Task: estimate the DFT-r2SCAN result for interstitial Fe in HfO2 (P42/nmc).
Answer: iron Bader net charge at a total defect charge of +6 1.72 e, iron Bader net charge at a total defect charge of +4 1.71 e, iron Bader net charge at a total defect charge of +3 1.47 e, iron Bader net charge at a total defect charge of +2 1.17 e, iron Bader net charge at a total defect charge of +1 0.92 e and iron Bader net charge at a total defect charge of 0 0.61 e

Q: What does r²SCAN+rVV10 give for a Fe atom occupying a Zn lattice site (Fe_Zn) in Te1 Zn1?
A: The iron Bader net charge at a total defect charge of +1 is 0.85 e, the iron Bader net charge at a total defect charge of 0 is 0.76 e and the iron Bader net charge at a total defect charge of -1 is 0.47 e.

Task: estimate the r²SCAN+rVV10 result for a Fe interstitial defect (Fe_i) in 2H-MoS2 (P63/mmc, hexagonal).
Answer: iron Bader net charge at a total defect charge of +2 1.18 e, iron Bader net charge at a total defect charge of +1 0.84 e, iron Bader net charge at a total defect charge of 0 0.72 e, iron Bader net charge at a total defect charge of -1 0.61 e and iron Bader net charge at a total defect charge of -2 0.52 e